Computed values

Task: estimate the RPBE//rev-vdW-DF2 result for loss of a C atom from CC(C)O* to the Mo(110) surface, leaving CCO* + C* (remark: not checked against measurements).
Answer: reaction energy (each species adsorbed separately) -0.75 eV

Task: estimate the r²SCAN+rVV10//rev-vdW-DF2 result for the reaction N(CH3)3* + O* → CH3N(CH2)CH3* + OH* on Ru(0001) (remark: not checked against measurements).
Answer: reaction energy (each species adsorbed separately) 0.33 eV